Calculated properties

InGaZnO4 in the amorphous state, Zn atom (neighbours O at 1.96, 2.00 and 2.03 Å; H at 1.57 Å; nearest metal Zn at 2.72 Å; 1.57 Å from the defect) at an O vacancy holding one H (charge +1; as H on metal; the missing O was bonded to 1 In, 1 Ga and 2 Zn; nearest metals Ga at 2.0 Å, Zn at 2.2 Å, Zn at 2.4 Å, In at 3.0 Å and Ga at 3.1 Å) by HSE06 on r2SCAN geometries (remark: such values missed their lab check; a learned potential made the glass) -> ⁶⁷Zn quadrupole coupling constant (C_Q) -19.2 MHz, EFG asymmetry parameter η 0.72
the reaction CH3C(CH2)CC(CH2)CH3* + O* → CH3C(CH)CC(CH2)CH3* + OH* on Ru(10-11) by rev-vdW-DF2 -> length of the breaking C-H bond in the transition state 1.45 angstrom, forming H-O bond distance at the TS 1.28 angstrom, ν_imag of the transition state (magnitude, slab frozen) 1515 cm-1, net atomic Bader charges summed over the adsorbate in the transition state -1.38 e, zero-point vibrational energy correction to the forward reaction barrier -0.13 eV
CH3Cl* on TiSi2(131) (C54 phase, Si/Ti termination, cell with a < b < c) by rev-vdW-DF2 -> change in zero-point vibrational energy (ZPVE) upon adsorption 0.03 eV, total net Bader charge summed over the adsorbate atoms -0.03 e, adsorption-induced work function change at a coverage of one adsorbate per 1.11 nm² -0.58 eV, highest unscaled harmonic adsorbate frequency ω_max 3090 cm-1
pseudomorphic Ti on bare TiN(111), ending in Ti by RPBE (remark: the same calculation in r2SCAN+rVV10 missed its lab check on wetting; the slab's magnetism may be an artefact) -> differential formation energy per atom of monolayer 1, unstrained bulk metal reference (wetting if negative) -0.09 eV, per-atom energy of added monolayer 2 with the unstrained bulk metal as zero -0.02 eV, per-atom energy of added monolayer 3 with the unstrained bulk metal as zero 0.04 eV, first-monolayer wetting energy per unit area relative to the bulk metal (negative = wetting) -0.20 J m⁻², binding energy per atom of the first monolayer relative to free atoms (positive = bound) 4.91 eV
amorphous SiO2 surface with an OH density of 4.1 nm⁻², MoO2Cl2 adsorbed on a full inhibitor layer of ethanol (bound by EtOH + OH* → C2H5O* + H2O; 3.4 per nm²), less one molecule per cell,, 1.45 nm² surface unit cell by r2SCAN+rVV10 (remark: not checked against measurements; one patch of a glass that a learned potential made; the slab has a lower form) -> adsorption energy of the intact molecule, negative when bound -0.72 eV
vacuum-separated ZrO2 (111) slab containing 5 cation planes and constructed from the non-centrosymmetric orthorhombic structure (space group Pca2_1), polar c axis, -1.5% in-plane biaxial strain, 1 OH⁻ on the P+ face and 1 H⁺ on the P− face per 44 Å² by r2SCAN+rVV10 (remark: not checked against measurements) -> mean metal–OH distance for OH bonded to 2 metal atoms at the positive polar face 2.25 angstrom, mean atoms-in-molecules (AIM) charge of OH shared by 2 cations on the positively poled face -0.69 e
a-InGaZnO (In:Ga:Zn = 1:3:2), O atom (bonded to 2 Ga and 2 Zn at 1.95 to 2.05 Å), melt-quench model no. 1, without defects by r2SCAN (remark: such values missed their lab check; a learned potential made the glass) -> ¹⁷O C_Q -2.16 MHz, EFG asymmetry parameter η 0.66
rock-salt TaC (space group Fm-3m, no. 225) by r2SCAN + Boltzmann transport (remark: this method missed its lab check; the phonons aren't converged; the mean free path is too short for Boltzmann transport to be reliable) -> EMFP at 295 K (ρλ product / phonon-limited resistivity) 3.33 nm, current-weighted mean electron scattering length λ_mfp at 295 K 3.50 nm
ZnTe (space group F-43m), 90° Shockley partial, Burgers vector 1/6⟨112⟩, line along ⟨110⟩, glide plane (111), lowest core structure found, dipole array with cores 20 Å apart by r2SCAN (remark: the same calculation in HSE06 missed its lab check; the cell has little or no gap, so it may not be converged; bands overlap or are partly filled) -> energy of the highest occupied state above the bulk valence band maximum, taken over both cores, for a bulk band gap of 1.8 eV 0.70 eV, lowest unoccupied level relative to the bulk VBM (over both cores, bulk band gap 1.8 eV) 0.70 eV
monoclinic HfO2 (space group P2_1/c, no. 14), substitutional La on the Hf site, N↑ − N↓ equivalent to 2 μB at q = +1 and 1 μB at q = 0 by DD-r2SCAN (remark: the same atoms are lower as another defect; such values missed their lab check) -> vertical emission energy for recombination of a conduction band electron with the defect in charge state +1 4.33 eV
Bi_Ta substitutional defect in amorphous Ta2N, arithmetic mean over sites by RPBE on r2SCAN geometries (remark: not checked against measurements; a learned potential made the glass) -> ΔE_sub, reference: bulk Bi, bulk Ta 3.19 eV
the reaction Mo(NH2)(OH)* → Mo(NH2)* + OH* on Mo/N-terminated β-Mo2N(001) by r2SCAN+rVV10//rev-vdW-DF2 (remark: this method puts whole depositions too far uphill; the program warned about an electronic state) -> surface reaction energy ΔE, each adsorbate in its own cell 1.05 eV
the gas-phase oxidative addition RhCl(PF3) + HCl → RhHCl2(PF3) by CCSD(T)//ωB97X-D3(BJ) (remark: the same calculation in ωB97M-V missed its lab check on activation energies; its basis overbinds saddles with such heavy atoms, so the barrier is probably too low) -> activation enthalpy ΔH‡ at 298 K for the triplet pathway from isolated reactants 22.1 kJ/mol
single Pd atom adsorbed on W(211) by r2SCAN+rVV10 (remark: this method missed its lab check on barriers; the program warned about an electronic state; the slab's magnetism may be an artefact) -> surface migration energy by the hopping mechanism, easiest direction 0.338 eV, second-lowest directional hopping barrier for surface diffusion 1.047 eV
ZrO2 in the polar orthorhombic Pca2_1 structure doped with Sn at 6.25% of cation sites and containing uncompensated O vacancies at 3.12% of O sites, zero stress, single Zr30Sn2O62 SQS, homogeneous polarization switching via the tetragonal phase by HSE06 on r2SCAN+rVV10 geometries (remark: not checked against measurements; the tetragonal structure is distorted; the reversed state isn't stable) -> activation energy to reach the tetragonal phase 22.4 meV per formula unit
silicon dangling bond back-bonded to three silicon atoms near the interface of Si2N2O with Si(001), 1.0 Å into the Si from interface 2, total charge 0, reaction: Si• + HF → Si-F + H by r2SCAN (remark: one path at one site in one model; the released atom ends up bonded, not free; not checked against measurements) -> energy of reaction (final minus initial state) -0.58 eV